Task: estimate the r²SCAN+rVV10 result for Li2MgSn2Te4 in R-3m.
Answer: shear modulus 20 GPa and Young's modulus E 51 GPa

Task: estimate the r2SCAN meta-GGA result for CoScSb in F4̄3m.
Answer: shear modulus 61 GPa and Young's modulus E 150 GPa